Crystal; Space group; Method; Formation energy per atom [eV/atom]
SrAg2S2; P-3m1; r2SCAN meta-GGA; -1.06